Task: estimate the r²SCAN result for germanium at the aluminum position (next to 8 Al and 4 Cu) in CuAl₄ in No. 139 (25% Ge doping).
Answer: density of states within about 0.4 eV of the Fermi energy 0.367 states/eV per atom

Q: What does HSE give for MgNi₂Cu₃ (0001) in No. 166 (film 6.3 angstroms in thickness)?
A: The calculated bandgap is 0.00 eV.

Task: estimate the HSE result for RuRh₂Pd (112̄0) in No. 166 (film 8.0 angstroms in thickness).
Answer: vacuum work function 4.36 eV

Q: What does LDA give for a neutral Si vacancy in Cs2ZnSi in Cmcm (32-atom cell)?
A: The net magnetic moment of the simulation cell (spin only) is 0.000 μ_B and the maximum local spin moment is 0.000 μ_B.

Task: estimate the r²SCAN result for As substituting for S (site 3 of 5) in MgZn7S5Se3 in Cm (1 in 10).
Answer: substitution energy 2.44 eV

Task: estimate the HSE result for SrPtAs (112̄0) in No. 187 (film 10.6 angstroms in thickness) (remark: doubtful: it includes the strain energy of another functional's geometry).
Answer: surface energy γ 0.92 J/m2

Task: estimate the GGA-PBEsol result for a neutral vacant zirconium site (site 2 of 2) in Zr₂TiMoC₄ in No. 160 (32-atom cell, chemical potentials of the pure elements).
Answer: defect formation enthalpy ΔHf 7.73 eV

Q: What does HSE03 give for CaCu₄Zn₄ (100) in No. 87 (film 8.2 angstroms in thickness) (remark: doubtful: the cells may differ in a second way, such as a distortion that only some of them made, so their differences needn't come from the stated change)?
A: The vacuum work function is 3.67 eV.

Task: estimate the PET-MAD-S 1.6 (machine-learned potential) result for a neutral Pt vacancy in Pt4Ag5 in I4/mmm (27-atom cell, Ag-rich).
Answer: defect formation enthalpy ΔHf 0.96 eV

Q: What does sX-LDA give for In₂Al₂P₃As (112̄0) in No. 156 (film 4.0 angstroms in thickness)?
A: The EA is 3.75 eV.

Task: estimate the HISS result for the (100) surface plane of CoPSe (cobalt phosphoselenide) in No. 29 (film 11.0 angstroms in thickness).
Answer: calculated lowest direct band-gap energy E_dir 1.480 eV

Q: What does HSE give for the (010) surface of YIrGe in Pnma (4.3 Å film)?
A: The calculated bandgap is 0.00 eV.

Task: estimate the r²SCAN result for arsenic at the selenium position (site 2 of 6) in MgCd₂Se₃ in No. 8 (1 of 12 replaced).
Answer: substitution energy 2.35 eV

Task: estimate the rev-vdW-DF2 result for the (100) surface of ZrGaSe in P4/nmm (9.1 Å film).
Answer: density of states within about 0.2 eV of the Fermi energy 0.672 states/eV per atom

Q: What does GAM give for indium at the magnesium position (site 4 of 4) in Mg₂SeTe in No. 8 (1 of 16 replaced) (remark: doubtful: the moment doesn't fit the electron count, so bands are partly filled on this k-mesh)?
A: The net magnetic moment of the simulation cell (spin only) is 0.888 μ_B and the maximum local spin moment is 0.244 μ_B.

Task: estimate the r²SCAN result for neutral copper on the antimony site (site 1 of 3) in Cu₁₁Sb₃ in No. 6 (supercell size: 28 atoms).
Answer: average outward displacement of the defect's nearest neighbors -0.130 angstrom and largest host-atom relaxation distance 0.184 angstrom

Q: What does BEEF-vdW give for lanthanum at the barium position in Ba₂CuGa₃Ge₄ in No. 115 (10% La doping) (remark: doubtful)?
A: The density of states within about 0.4 eV of the Fermi energy is 0.286 states/eV per atom.

Task: estimate the PBEsol+SOC result for InAl₂AsSb₂ (010) in No. 44 (film 6.5 angstroms in thickness).
Answer: IP 5.06 eV

Q: What does OFR2 give for a two-dimensional (2D) nanosheet of GeO (germanous oxide)?
A: The IP is 5.78 eV.

Q: What does r2SCAN+rVV10 give for MgTi₃O₆ (112̄0) in No. 148 (film 5.2 angstroms in thickness)?
A: The surface energy γ is 1.58 J/m2.

Task: estimate the HSE result for the (100) surface of Cr2MnZnF8 in C2/m (6.8 Å film) (remark: not the ground state).
Answer: calculated bandgap 1.54 eV

Q: What does r2SCAN+D3(BJ) give for neutral hydrogen in an interstitial position in Ga₆AlBAs₈ in No. 6 (supercell size: 32 atoms) (remark: doubtful)?
A: The net magnetic moment of the simulation cell (spin only) is 0.333 μ_B and the maximum local spin moment is 0.093 μ_B.

Task: estimate the r²SCAN result for Mg3CuO4 in Pm-3m.
Answer: density of states within about 0.4 eV of the Fermi energy 0.167 states/eV per atom and MgO–CuO mixing energy (Fm3̄m endmembers as reference) -20.20 meV per atom

Q: What does v2-sregTM give for neutral barium on the lanthanum site in BaLaTe₂ in No. 123 (supercell size: 32 atoms)?
A: The density of states within about 0.4 eV of the Fermi energy is 0.495 states/eV per atom.